Computed values

r²SCAN with semicore states gives an O atom (bonded to 3 In and 1 Ga at 1.85 to 2.24 Å) in amorphous form of InGaZnO4 (defect-free, quenched sample 6) (remark: such values missed their lab check; a learned potential made the glass) a ¹⁷O QCC (C_Q) of -2.03 MHz.